| Formula | Space group | Case | Theory | Remark | Result | measured |
|---|---|---|---|---|---|---|
| AuAsO4 | I-4 | (100) surface, 9.0 Å film | HSE06 | - | electron affinity 5.72 eV | - |
| Ga3AlAsSb3 | P1 | Ge substituting for Sb (site 2 of 3), 1 in 12 | LDA | doubtful: it includes the strain energy of another functional's geometry | substitution energy 0.65 eV | - |
| monoclinic La3PtCu | C2/m | - | r2SCAN | - | volume 28.3 Å³ per atom | - |
| orthorhombic PtPd5GeSi2 | Amm2 | (010) surface plane, 22.3 Å film | r2SCAN+SOC | - | density of states within about 0.2 eV of the Fermi level 0.207 states/eV per atom | - |
| Ca2LaSbO6 | P21/c | (001) surface, 12.3 Å film | HISS+SOC | doubtful: the cells may differ in a second way, such as a distortion that only some of them made, so their differences needn't come from the stated change | ionization potential 5.75 eV | - |
| rhombohedral ordered Ba0.5Sr0.5Te | R-3m | neutral interstitial barium (Ba(i)), 28-atom cell, from the pure elements | HSE06 | doubtful: it includes the strain energy of another functional's geometry | formation energy 2.92 eV | - |
| triclinic Mg2Zn3S3O2 | P1 | - | PBEsol | - | mean electron effective mass 0.21 electron masses | - |
| monoclinic SrCa3Au2Zn6 | Pm | - | r2SCAN | doubtful: the cells may differ in a second way, such as a distortion that only some of them made, so their differences needn't come from the stated change | energy of mixing from Ca2AuZn3 and Sr2AuZn3 in the Cm structure 8.444 meV/atom | - |
| trigonal Nb5MoN6 | P-31m | - | HSE12 | - | density of states within about 0.4 eV of the Fermi level 0.269 states/eV per atom | - |
| trigonal MgCd3S3Se | P3m1 | - | r2SCAN+SOC | doubtful: it includes the strain energy of another functional's geometry | formation energy -1.00 eV per atom | - |
| Sn4Si3Ge5 | P3m1 | neutral Sn-on-Si antisite (site 1 of 3), 36-atom cell, from the pure elements | r2SCAN | - | formation energy 0.19 eV | - |
| triclinic Cu4Mo3WO14 | P1 | - | PBEsol | doubtful: the cell isn't fully relaxed | static dielectric constant 19.2 | - |
| Sc4BiAsSe2 | P2/m | neutral Se vacancy (site 2 of 2), 32-atom cell, from the pure elements | HSE06 | doubtful: it includes the strain energy of another functional's geometry | formation energy 4.22 eV | - |
| trigonal In2AlN3 | P-3m1 | (10-10) surface plane, 8.2 Å film | CHGNet 0.3.0 (machine-learned potential) | - | surface energy 0.61 J/m² | - |
| hexagonal Pd5Zn | P-62m | neutral palladium monovacancy (V(Pd)) (next to 9 Pd and 3 Zn), 36-atom cell | r2SCAN | - | mean outward shift of the defect site's first shell of neighbours -0.041 Å; largest shift of a host atom 0.122 Å | - |
| orthorhombic tantala | Pmmn | aluminum replacing tantalum (Al(Ta)), 25% Al | r2SCAN | - | calculated widest gap near the Fermi level 1.542 eV; calculated gap between filled and empty levels 0.000 eV | Ta2O5 (phase not stated): band gap = 4.0 eV (n-type) |
| LaCo2SiP | I4mm | neutral Si vacancy, 25-atom cell | PBEsol+DMFT | - | largest lasting moment of a d shell in the paramagnet 0.338 μB; largest instantaneous moment of a d shell 1.424 μB | - |
| tetragonal LaCuCoP2 | I-4m2 | (100) surface plane, 5.9 Å film | HSEsol | - | density of states within about 0.2 eV of the Fermi level 0.272 states/eV per atom; spin polarisation near the Fermi level -26.09 %; largest spin moment on one atom 1.784 μB | - |
| Cd2Zn3SeSTe3 | Cm | - | PET-MAD-S 1.6+D3(BJ) (machine-learned potential) | - | volume 27.4 Å³ per atom | - |
| Al3GaSe4TeS | Pm | - | r2SCAN | - | hole mass (harmonic mean over directions) 1.507 m_e; energy of mixing from Ga4Se4TeS and Al4Se4TeS in the Pmm2 structure 1.373 meV/atom | - |
| tetragonal MnRhAsO | P4/nmm | - | BEEF-vdW | - | density of states within about 0.4 eV of the Fermi level 0.297 states/eV per atom; largest spin moment on one atom 4.039 μB | - |
| Sc3Cd2InO8 | Cm | - | HSE06 | - | calculated widest gap near the Fermi level 3.252 eV; calculated gap between filled and empty levels 3.252 eV | - |
| tetragonal ZrVAg | P4/nmm | - | r2SCAN-L | - | density of states within about 0.4 eV of the Fermi level 0.921 states/eV per atom | - |
| tetragonal Fe5Pt4Pd | P4/mmm | (110) surface plane, 7.6 Å film | PBEsol | - | work function 5.02 eV | - |
| stannite CZTSe | - | - | optB86b-vdW | - | calculated widest gap near the Fermi level 0.275 eV; calculated gap between filled and empty levels 0.000 eV | Cu2ZnSnSe4 (I-4): band gap = 1.0 eV (direct) |
| triclinic InGaB2As4 | P1 | silicon replacing gallium (Si(Ga)), 1 in 4 | r2SCAN+SOC | - | calculated gap between filled and empty levels 0.000 eV | - |
| monoclinic BiTeO4 | C2 | germanium replacing bismuth (Ge(Bi)) (site 3 of 3), 1 in 4 | HSE06 | doubtful | calculated widest gap near the Fermi level 1.222 eV | - |
| tetragonal ordered Mg3Ga0.5Al0.5 | P4/mmm | - | PBEsol | - | density of states within about 0.4 eV of the Fermi level 0.413 states/eV per atom | - |
| Ti2IrRhNi2Al2 | P-4m2 | - | r2SCAN | - | lattice constant a 4.238 Å; lattice constant c 5.986 Å | - |
| FeMnAl2 | P4/mmm | Ni substituting for Fe, 1 in 8 | MACE-MPA-0 (machine-learned potential) | - | substitution energy -0.66 eV | - |
| 1T-SnSe2 | P-3m1 | - | r2SCAN0 | - | calculated widest gap near the Fermi level 2.310 eV; calculated gap between filled and empty levels 2.310 eV | band gap = 1.0 eV (CdI2 type (C6), indirect) |
| triclinic Pb7S5Se2 | P-1 | (100) surface plane, 8.2 Å film | HSE06 | - | calculated band gap 1.72 eV | - |